Computed values

| Compound | System | Method | Remark | Segregation energy from substitutional solution in bulk rhodium (negative when the solute is bound) [eV] |
|---|---|---|---|---|
| Zn at the Σ11 (113)[1-10] symmetric tilt grain boundary in fcc Rh | substituting for Rh 2.3 Å from the boundary plane, one solute atom per 0.84 nm² | r2SCAN meta-GGA | this method missed its lab check | 0.03 |